First-principles data

DFT (r2SCAN) gives monetite (CaHPO4) [P1, No. 1] an elastic constant (C11) of 155 GPa, an elastic constant (C12) of 50.3 GPa, an elastic constant (C13) of 32.3 GPa, an elastic constant (C22) of 157 GPa, an elastic constant (C23) of 49.5 GPa and an elastic constant (C33) of 147 GPa.

r²SCAN+rVV10 gives PdAl2Cl8 [P2_1/c, No. 14] an elastic constant (C44) of 5.1 GPa, an elastic constant (C55) of 7.3 GPa, an elastic constant (C66) of 9.7 GPa, an elastic constant (C15) of 0.4 GPa, an elastic constant (C25) of 1.6 GPa and an elastic constant (C35) of 2.3 GPa.

DFT (r2SCAN) predicts that Ni4Au3 [I4/mmm] has an elastic constant (C11) of 232 GPa, an elastic constant (C12) of 149 GPa, an elastic constant (C13) of 165 GPa, an elastic constant (C33) of 176 GPa, an elastic constant (C44) of 58.1 GPa and an elastic constant (C66) of 57.4 GPa.

DFT (r2SCAN) predicts that MnIr5 [Cm] has an elastic constant (C11) of 528 GPa, an elastic constant (C12) of 179 GPa, an elastic constant (C13) of 234 GPa, an elastic constant (C22) of 575 GPa, an elastic constant (C23) of 182 GPa and an elastic constant (C33) of 469 GPa.

DFT (r2SCAN) predicts that Cu3Au2Zn3 [Pmmm, No. 47] has an elastic constant (C44) of 64.6 GPa, an elastic constant (C55) of 62.8 GPa and an elastic constant (C66) of 54.6 GPa.

r²SCAN+U+rVV10 gives CoC2O4·4H2O [P-1, No. 2] an elastic constant (C44) of 30.1 GPa, an elastic constant (C55) of 13.1 GPa, an elastic constant (C66) of 13.2 GPa, an elastic constant (C14) of 2.2 GPa, an elastic constant (C15) of 7.1 GPa and an elastic constant (C16) of -0.1 GPa.

r²SCAN+rVV10 gives C9H9ClN2O2 [P-1] an elastic constant (C45) of 0.2 GPa, an elastic constant (C46) of -1.4 GPa and an elastic constant (C56) of -0.4 GPa.

DFT (r2SCAN) predicts that YbCuSb [P6_3/mmc, No. 194] has an elastic constant (C11) of 144 GPa, an elastic constant (C12) of 60.7 GPa, an elastic constant (C13) of 35.6 GPa, an elastic constant (C33) of 66.7 GPa and an elastic constant (C44) of 39.6 GPa.

r²SCAN+rVV10 predicts that Au2SbTe2 [P-3m1, No. 164] has an elastic constant (C11) of 51.5 GPa, an elastic constant (C12) of 17.1 GPa, an elastic constant (C13) of 40.3 GPa, an elastic constant (C33) of 71.5 GPa, an elastic constant (C44) of 4.8 GPa and an elastic constant (C14) of -6.3 GPa.

DFT (r2SCAN) predicts that Sc2Ga2Al3 [C2/m, No. 12] has an elastic constant (C44) of 82.1 GPa, an elastic constant (C55) of 55.8 GPa, an elastic constant (C66) of 62.7 GPa, an elastic constant (C15) of 3.1 GPa, an elastic constant (C25) of 0.0 GPa and an elastic constant (C35) of -2.2 GPa.

DFT (r2SCAN) gives ZrTaB3 [Cmcm, No. 63] an elastic constant (C11) of 469 GPa, an elastic constant (C12) of 145 GPa, an elastic constant (C13) of 158 GPa, an elastic constant (C22) of 588 GPa, an elastic constant (C23) of 91.1 GPa and an elastic constant (C33) of 571 GPa.

DFT (r2SCAN) predicts that Sr2Rh5Ga4 [Fmmm, No. 69] has an elastic constant (C11) of 186 GPa, an elastic constant (C12) of 54.4 GPa, an elastic constant (C13) of 97.4 GPa, an elastic constant (C22) of 135 GPa, an elastic constant (C23) of 88.6 GPa and an elastic constant (C33) of 170 GPa.

DFT (r2SCAN) predicts that BaNi3Zn2 [P6/mmm, No. 191] has an elastic constant (C11) of 142 GPa, an elastic constant (C12) of 59.3 GPa, an elastic constant (C13) of 70.3 GPa, an elastic constant (C33) of 179 GPa and an elastic constant (C44) of 48.0 GPa.

DFT (r2SCAN) predicts that tetragonal SnF2 has an elastic constant (C11) of 22.3 GPa, an elastic constant (C12) of 22.7 GPa, an elastic constant (C13) of 7.1 GPa, an elastic constant (C33) of 22.1 GPa, an elastic constant (C44) of 3.2 GPa and an elastic constant (C66) of 13.1 GPa.

DFT (r2SCAN) predicts that Sc2W3O12 [P2/c, No. 13] has an elastic constant (C44) of 74.9 GPa, an elastic constant (C55) of 61.3 GPa, an elastic constant (C66) of 30.6 GPa, an elastic constant (C15) of 17.7 GPa, an elastic constant (C25) of -9.3 GPa and an elastic constant (C35) of -8.6 GPa.

r²SCAN+U predicts that AgV2(P2O7)2 [P-1, No. 2] has an elastic constant (C45) of -16.4 GPa, an elastic constant (C46) of -11.7 GPa and an elastic constant (C56) of 23.0 GPa.

DFT (r2SCAN) predicts that Ca2Co2SiC [Immm, No. 71] has an elastic constant (C11) of 210 GPa, an elastic constant (C12) of 87.0 GPa, an elastic constant (C13) of 39.2 GPa, an elastic constant (C22) of 319 GPa, an elastic constant (C23) of 19.5 GPa and an elastic constant (C33) of 139 GPa.

DFT (r2SCAN) predicts that Zr2Cu7 [C2/m, No. 12] has an elastic constant (C44) of 50.3 GPa, an elastic constant (C55) of 38.6 GPa, an elastic constant (C66) of 62.6 GPa, an elastic constant (C15) of -22.7 GPa, an elastic constant (C25) of 21.8 GPa and an elastic constant (C35) of 13.9 GPa.

r²SCAN+rVV10 gives CaMg5(CO3)(PO4)3(OH) [P-1] an elastic constant (C11) of 198 GPa, an elastic constant (C12) of 42.1 GPa, an elastic constant (C13) of 53.2 GPa, an elastic constant (C22) of 169 GPa, an elastic constant (C23) of 66.4 GPa and an elastic constant (C33) of 184 GPa.

r²SCAN+U predicts that CuNi2Ti3(PO4)6 [P1] has an elastic constant (C24) of -18.0 GPa, an elastic constant (C25) of 5.0 GPa, an elastic constant (C26) of -18.2 GPa, an elastic constant (C34) of -3.1 GPa, an elastic constant (C35) of -20.4 GPa and an elastic constant (C36) of -3.1 GPa.

DFT (r2SCAN) gives CaLa2Sn [P4/mmm, No. 123] an elastic constant (C11) of 66.9 GPa, an elastic constant (C12) of 12.9 GPa, an elastic constant (C13) of 32.0 GPa, an elastic constant (C33) of 64.1 GPa, an elastic constant (C44) of 35.6 GPa and an elastic constant (C66) of 14.2 GPa.

DFT (r2SCAN) gives YbRu2Al10 [Cmcm, No. 63] an elastic constant (C11) of 225 GPa, an elastic constant (C12) of 60.5 GPa, an elastic constant (C13) of 66.3 GPa, an elastic constant (C22) of 258 GPa, an elastic constant (C23) of 58.4 GPa and an elastic constant (C33) of 221 GPa.

r²SCAN+U gives Sr2MnMoO6 [P1, No. 1] an elastic constant (C11) of 213 GPa, an elastic constant (C12) of 92.8 GPa, an elastic constant (C13) of 88.7 GPa, an elastic constant (C22) of 226 GPa, an elastic constant (C23) of 99.8 GPa and an elastic constant (C33) of 221 GPa.

r²SCAN+rVV10 gives Y2AlTe [Cmcm, No. 63] an elastic constant (C44) of 31.4 GPa, an elastic constant (C55) of 76.3 GPa and an elastic constant (C66) of 34.7 GPa.